When the gas-phase dissociative electron attachment e⁻ + RuBr2(CO)2 → RuBr(CO)2 + Br⁻ is calculated with r2SCAN-D4//ωB97X-D3(BJ) (remark: not checked against measurements), the thermochemical threshold Eth(0 K) is -0.72 eV.
When the gas-phase ion-pair formation e⁻ + AlMe3(NCMe) → AlMe2(NCMe)⁺ + CH3⁻ + e⁻ (NCMe: acetonitrile) is calculated with B2GP-PLYP-D3(BJ)//ωB97X-D3(BJ) (remark: not checked against measurements), the thermochemical threshold Eth(0 K) is 8.15 eV.
We ran B2GP-PLYP-D3(BJ)//ωB97X-D3(BJ) on the gas-phase dissociative electron attachment e⁻ + SeHPh → SePh⁻ + H (remark: not checked against measurements) and found that its thermochemical threshold Eth(0 K) is 0.76 eV.
When the gas-phase dissociative electron attachment e⁻ + SiCl2(SMe) → SiCl2 + SMe⁻ is calculated with CCSD(T)//ωB97X-D3(BJ) (remark: not checked against measurements), the thermochemical threshold Eth(0 K) is 0.08 eV.